Calculated properties

ITZO glass (In:Sn:Zn = 55:28:17) by r2SCAN with HSE06's shift (remark: a learned potential made the glass) -> refractive index (633 nm) 2.108
Sn-In-Hf-Zn-O glass (cation ratio Sn:In:Hf:Zn = 51:23:17:9) by r2SCAN with HSE06's shift (remark: a learned potential made the glass) -> refractive index (633 nm) 2.061
Zn-In-Mg-O glass (cation ratio Zn:In:Mg = 42:29:29) by r2SCAN with HSE06's shift (remark: a learned potential made the glass) -> refractive index (633 nm) 2.011
Si0.91N0.09:H glass (33 at.% H, ρ = 1.900 g/cm³) by r2SCAN with HSE06's shift (remark: a learned potential made the glass; this method failed a lab check: refractive index) -> refractive index (633 nm) 3.226
Ge-doped In2O3 glass (8 cation % Ge) by r2SCAN with HSE06's shift (remark: a learned potential made the glass) -> refractive index (633 nm) 2.131
SiC0.613 glass (ρ = 2.631 g/cm³) by r2SCAN with HSE06's shift (remark: a learned potential made the glass; this method failed a lab check: refractive index) -> refractive index (633 nm) 3.464
amorphous N46Si45C9 at 3.097 g/cm³ by r2SCAN with HSE06's shift (remark: a learned potential made the glass; this method failed a lab check: refractive index) -> refractive index (633 nm) 2.294
amorphous Sn56Zn37In7 oxide by r2SCAN with HSE06's shift (remark: a learned potential made the glass) -> refractive index (633 nm) 2.079